Calculated properties

[MnCl(H$_2$O)$_5$]⁺ + Cl⁻ ⇌ [MnCl$_2$(H$_2$O)$_4$] + H$_2$O in water / ωB97M-V/SMD//B3LYP-D4 with no outer waters (remark: this method missed its lab check; the method's mean absolute error on like measurements is 8.1 log units) / decadic logarithm of the complexation constant at 25 °C 5.9 / standard Gibbs energy of reaction (Δ$_r$G°) at 25 °C -33.7 kJ/mol
[Pb(NH$_3$)$_4$(H$_2$O)]²⁺(aq) + NH$_3$(aq) ⇌ [Pb(NH$_3$)$_5$]²⁺(aq) + H$_2$O / r²SCAN-D4/SMD//B3LYP-D4 with 12 explicit outer waters (remark: the same calculation in ωB97M-V/SMD missed its lab check; the method's mean absolute error on like measurements is 1.9 log units) / decadic logarithm of the complexation constant at 25 °C 1.3
the aqueous equilibrium [Mg(H2O)6]²⁺ + C4H4O6²⁻ ⇌ [Mg(C4H4O6)(H2O)5] + H2O, ligand, in any protonation state: L-tartrate / ωB97M-V/SMD//B3LYP-D4 with 12 explicit outer waters (remark: this method missed its lab check; the method's mean absolute error on like measurements is 1.8 log units) / decadic logarithm of the complexation constant at 25 °C 5.3 / standard Gibbs energy of reaction (Δ$_r$G°) at 25 °C -30.0 kJ/mol
[Co(H$_2$O)$_6$]³⁺(aq) + C$_2$H$_2$N$_3$⁻(aq) ⇌ [Co(C$_2$H$_3$N$_3$)(OH)(H$_2$O)$_4$]²⁺(aq) + H$_2$O, ligand, in any protonation state: 1,2,4-triazole / PBE0-D3(BJ)/SMD//B3LYP-D4 with 12 explicit outer waters (remark: the same calculation in ωB97M-V/SMD missed its lab check; the method's mean absolute error on like measurements is 2.2 log units) / decadic logarithm of the complexation constant at 25 °C 13.7
the aqueous equilibrium [Ni(H2O)6]²⁺ + N2H4 ⇌ [Ni(N2H4)(H2O)5]²⁺ + H2O, ligand, in any protonation state: hydrazine / ωB97M-V/SMD//B3LYP-D4 with no outer waters (remark: this method missed its lab check; the method's mean absolute error on like measurements is 8.1 log units) / decadic logarithm of the complexation constant at 25 °C 5.9 / standard Gibbs energy of reaction (Δ$_r$G°) at 25 °C -33.7 kJ/mol
[Ru(NH$_3$)$_2$(H$_2$O)$_4$]²⁺(aq) + NH$_3$(aq) ⇌ [Ru(NH$_3$)$_3$(H$_2$O)$_3$]²⁺(aq) + H$_2$O / DLPNO-CCSD(T)/CBS//B3LYP-D4 plus ωB97M-V/SMD solvation with no outer waters (remark: the same calculation in ωB97M-V/SMD missed its lab check; the method's mean absolute error on like measurements is 9.5 log units) / decadic logarithm of the complexation constant at 25 °C 8.9
conversion of aqueous [Zn(H$_2$O)$_6$]²⁺ to [Zn(NCS)(H$_2$O)$_5$]⁺ by uptake of NCS⁻ and loss of H$_2$O, ligand, in any protonation state: thiocyanate / PBE0-D3(BJ)/SMD//B3LYP-D4 with no outer waters (remark: the same calculation in ωB97M-V/SMD missed its lab check; the method's mean absolute error on like measurements is 8.8 log units) / decadic logarithm of the complexation constant at 25 °C 6.0
reaction of [Y(HO$_2$)$_2$(H$_2$O)$_5$]⁺ with HO$_2$⁻ in water yielding dissolved [Y(HO$_2$)$_3$(H$_2$O)$_3$] plus 2 H$_2$O, ligand, in any protonation state: peroxide / ωB97M-V/SMD//B3LYP-D4 with no outer waters (remark: this method missed its lab check; the method's mean absolute error on like measurements is 8.1 log units) / decadic logarithm of the complexation constant at 25 °C 12.3 / standard Gibbs energy of reaction (Δ$_r$G°) at 25 °C -70.5 kJ/mol
aqueous equilibrium [Bi(H2O)8]³⁺ + C6H5N3 ⇌ [Bi(C6H5N3)(H2O)8]³⁺, ligand, in any protonation state: benzotriazole / LC-ωPBE-D3(BJ)/SMD//B3LYP-D4 with no outer waters (remark: the same calculation in ωB97M-V/SMD missed its lab check; the method's mean absolute error on like measurements is 8.8 log units) / decadic logarithm of the complexation constant at 25 °C -2.5
conversion of aqueous [Co(H$_2$O)$_6$]²⁺ to [Co(C$_6$H$_5$O)(H$_2$O)$_5$]⁺ by uptake of C$_6$H$_5$O⁻ and loss of H$_2$O, ligand, in any protonation state: phenolate / PBE0-D3(BJ)/SMD//B3LYP-D4 with 12 explicit outer waters (remark: the same calculation in ωB97M-V/SMD missed its lab check; the method's mean absolute error on like measurements is 2.2 log units) / decadic logarithm of the complexation constant at 25 °C 3.9
aqueous-phase conversion of [MoF$_5$(H$_2$O)]²⁻ to [MoF$_6$]³⁻ by uptake of F⁻ and loss of H$_2$O / PBE0-D3(BJ)/SMD//B3LYP-D4 with 12 explicit outer waters (remark: the same calculation in ωB97M-V/SMD missed its lab check; the method's mean absolute error on like measurements is 2.2 log units) / decadic logarithm of the complexation constant at 25 °C -1.9
[Cu(H$_2$O)$_6$]²⁺(aq) + NH$_2$OH(aq) ⇌ [Cu(NH$_2$OH)(H$_2$O)$_5$]²⁺(aq) + H$_2$O, ligand, in any protonation state: hydroxylamine / ωB97M-V/C-PCM//B3LYP-D4 with no outer waters (remark: the same calculation in ωB97M-V/SMD missed its lab check) / decadic logarithm of the complexation constant at 25 °C 4.7
reaction of [Ag(H$_2$O)$_5$]⁺ with NO$_3$⁻ in water yielding dissolved [Ag(NO$_3$)(H$_2$O)$_3$] plus 2 H$_2$O, ligand, in any protonation state: nitrate / DLPNO-CCSD(T)/CBS//B3LYP-D4 plus ωB97M-V/SMD solvation with no outer waters (remark: the same calculation in ωB97M-V/SMD missed its lab check; the method's mean absolute error on like measurements is 9.5 log units; a structure keeps a stray imaginary mode) / decadic logarithm of the complexation constant at 25 °C 2.4
aqueous equilibrium [Ce(H2O)8]³⁺ + C6H5O7³⁻ ⇌ [Ce(C6H5O7)(H2O)6] + 2 H2O, ligand, in any protonation state: citrate / LC-ωPBE-D3(BJ)/SMD//B3LYP-D4 with no outer waters (remark: the same calculation in ωB97M-V/SMD missed its lab check; the method's mean absolute error on like measurements is 8.8 log units) / decadic logarithm of the complexation constant at 25 °C 19.8
the aqueous equilibrium [Pb(H2O)6]²⁺ + F⁻ ⇌ [PbF(H2O)3]⁺ + 3 H2O / r²SCAN-D4/SMD//B3LYP-D4 with no outer waters (remark: the same calculation in ωB97M-V/SMD missed its lab check; the method's mean absolute error on like measurements is 8.8 log units) / decadic logarithm of the complexation constant at 25 °C 18.1
[Ga(H$_2$O)$_6$]³⁺(aq) + HS⁻(aq) ⇌ [Ga(HS)(H$_2$O)$_5$]²⁺(aq) + H$_2$O, ligand, in any protonation state: sulfide / r²SCAN-D4/SMD//B3LYP-D4 with 12 explicit outer waters (remark: the same calculation in ωB97M-V/SMD missed its lab check; the method's mean absolute error on like measurements is 1.9 log units) / decadic logarithm of the complexation constant at 25 °C 4.5
conversion of aqueous [Zn(H$_2$O)$_6$]²⁺ to [Zn(C$_4$H$_4$NO$_2$)(H$_2$O)$_5$]⁺ by uptake of C$_4$H$_4$NO$_2$⁻ and loss of H$_2$O, ligand, in any protonation state: succinimidate / LC-ωPBE-D3(BJ)/SMD//B3LYP-D4 with no outer waters (remark: the same calculation in ωB97M-V/SMD missed its lab check; the method's mean absolute error on like measurements is 8.8 log units) / decadic logarithm of the complexation constant at 25 °C 10.5
the aqueous equilibrium [SnCl3(H2O)3]⁺ + Cl⁻ ⇌ [SnCl4(H2O)2] + H2O / ωB97M-V/SMD//B3LYP-D4 with 12 explicit outer waters plus a DLPNO-CCSD(T) correction found without them (remark: the same calculation in ωB97M-V/SMD missed its lab check; the method's mean absolute error on like measurements is 2.3 log units) / decadic logarithm of the complexation constant at 25 °C 0.7
equilibrium in water between reactants [Au(H$_2$O)$_2$]⁺ + CH$_4$N$_2$S and products [Au(CH$_4$N$_2$S)(H$_2$O)]⁺ + H$_2$O, ligand, in any protonation state: thiourea / ωB97M-V/SMD//B3LYP-D4 with 12 explicit outer waters (remark: this method missed its lab check; the method's mean absolute error on like measurements is 1.8 log units; a structure keeps a stray imaginary mode) / decadic logarithm of the complexation constant at 25 °C 14.9 / standard Gibbs energy of reaction (Δ$_r$G°) at 25 °C -84.8 kJ/mol
reaction of [Cu(H$_2$O)$_4$]⁺ with C$_6$H$_4$N$_3$⁻ in water yielding dissolved [Cu(C$_6$H$_4$N$_3$)(H$_2$O)] plus 3 H$_2$O, ligand, in any protonation state: benzotriazole / ωB97M-V/SMD//B3LYP-D4 with 12 explicit outer waters plus a DLPNO-CCSD(T) correction found without them (remark: the same calculation in ωB97M-V/SMD missed its lab check; the method's mean absolute error on like measurements is 2.3 log units) / decadic logarithm of the complexation constant at 25 °C 11.4
the aqueous equilibrium [Fe(H2O)6]³⁺ + NCS⁻ ⇌ [Fe(NCS)(H2O)5]²⁺ + H2O, ligand, in any protonation state: thiocyanate / LC-ωPBE-D3(BJ)/SMD//B3LYP-D4 with no outer waters (remark: the same calculation in ωB97M-V/SMD missed its lab check; the method's mean absolute error on like measurements is 8.8 log units) / decadic logarithm of the complexation constant at 25 °C 11.4
binding of Cl⁻ to [AuCl$_3$(H$_2$O)] in water to give [AuCl$_4$]⁻ and H$_2$O / ωB97M-V/SMD//B3LYP-D4 with 12 explicit outer waters plus a DLPNO-CCSD(T) correction found without them (remark: the same calculation in ωB97M-V/SMD missed its lab check; the method's mean absolute error on like measurements is 2.3 log units) / decadic logarithm of the complexation constant at 25 °C 6.9
the aqueous equilibrium [Al(H2O)6]³⁺ + NH2OH ⇌ [Al(NH2OH)(H2O)5]³⁺ + H2O, ligand, in any protonation state: hydroxylamine / ωB97M-V/C-PCM//B3LYP-D4 with no outer waters (remark: the same calculation in ωB97M-V/SMD missed its lab check) / decadic logarithm of the complexation constant at 25 °C 6.8
conversion of aqueous [Mg(H$_2$O)$_6$]²⁺ to [Mg(C$_2$H$_3$O$_2$)(H$_2$O)$_5$]⁺ by uptake of C$_2$H$_3$O$_2$⁻ and loss of H$_2$O, ligand, in any protonation state: acetate / LC-ωPBE-D3(BJ)/SMD//B3LYP-D4 with no outer waters (remark: the same calculation in ωB97M-V/SMD missed its lab check; the method's mean absolute error on like measurements is 8.8 log units) / decadic logarithm of the complexation constant at 25 °C 6.2
aqueous complex formation ([Cu(H$_2$O)$_6$]^2+ + C$_4$H$_{13}$N$_3$ = [Cu(C$_4$H$_{13}$N$_3$)(H$_2$O)$_2$]^2+ + 4 H$_2$O), ligand, in any protonation state: diethylenetriamine / ωB97M-V/SMD//B3LYP-D4 with 12 explicit outer waters (remark: this method missed its lab check; the method's mean absolute error on like measurements is 1.8 log units) / decadic logarithm of the complexation constant at 25 °C 20.4 / standard Gibbs energy of reaction (Δ$_r$G°) at 25 °C -116.3 kJ/mol
the aqueous equilibrium [In(H2O)6]³⁺ + C7H3NO4²⁻ ⇌ [In(C7H3NO4)(H2O)4]⁺ + 2 H2O, ligand, in any protonation state: dipicolinate / r²SCAN-D4/SMD//B3LYP-D4 with 12 explicit outer waters (remark: the same calculation in ωB97M-V/SMD missed its lab check; the method's mean absolute error on like measurements is 1.9 log units; a structure keeps a stray imaginary mode) / decadic logarithm of the complexation constant at 25 °C 17.1
aqueous equilibrium [Co(H2O)6]²⁺ + C2H4O7P2⁴⁻ ⇌ [Co(C2H4O7P2)(H2O)4]²⁻ + 2 H2O, ligand, in any protonation state: 1-hydroxyethane-1,1-diphosphonate / LC-ωPBE-D3(BJ)/SMD//B3LYP-D4 with no outer waters (remark: the same calculation in ωB97M-V/SMD missed its lab check; the method's mean absolute error on like measurements is 8.8 log units) / decadic logarithm of the complexation constant at 25 °C 29.7
binding of Cl⁻ to [AsCl$_3$(H$_2$O)] in water to give [AsCl$_4$]⁻ and H$_2$O / ωB97M-V/SMD//B3LYP-D4 with 12 explicit outer waters (remark: this method missed its lab check; the method's mean absolute error on like measurements is 1.8 log units; a species often fell apart among outer waters) / decadic logarithm of the complexation constant at 25 °C -1.1 / standard Gibbs energy of reaction (Δ$_r$G°) at 25 °C 6.4 kJ/mol
[Ru(H2O)6]3+ + F- = [RuF(H2O)5]2+ + H2O (aqueous) / ωB97M-V/SMD//B3LYP-D4 with 12 explicit outer waters (remark: this method missed its lab check; the method's mean absolute error on like measurements is 1.8 log units) / decadic logarithm of the complexation constant at 25 °C 2.9 / standard Gibbs energy of reaction (Δ$_r$G°) at 25 °C -16.7 kJ/mol
the aqueous equilibrium [Pd(H2O)4]²⁺ + C6H5N3 ⇌ [Pd(C6H5N3)(H2O)3]²⁺ + H2O, ligand, in any protonation state: benzotriazole / ωB97M-V/SMD//B3LYP-D4 with 12 explicit outer waters plus a DLPNO-CCSD(T) correction found without them (remark: the same calculation in ωB97M-V/SMD missed its lab check; the method's mean absolute error on like measurements is 2.3 log units; a structure keeps a stray imaginary mode) / decadic logarithm of the complexation constant at 25 °C 9.1
the aqueous equilibrium [ZrCl2(H2O)6]²⁺ + Cl⁻ ⇌ [ZrCl3(H2O)4]⁺ + 2 H2O / r²SCAN-D4/SMD//B3LYP-D4 with 12 explicit outer waters (remark: the same calculation in ωB97M-V/SMD missed its lab check; the method's mean absolute error on like measurements is 1.9 log units) / decadic logarithm of the complexation constant at 25 °C -1.2
reaction of [Cu(H$_2$O)$_4$]⁺ with C$_2$H$_3$N$_4$⁻ in water yielding dissolved [Cu(C$_2$H$_4$N$_4$)(OH)] plus 3 H$_2$O, ligand, in any protonation state: 3-amino-1,2,4-triazole / ωB97M-V/C-PCM//B3LYP-D4 with no outer waters (remark: the same calculation in ωB97M-V/SMD missed its lab check) / decadic logarithm of the complexation constant at 25 °C 14.7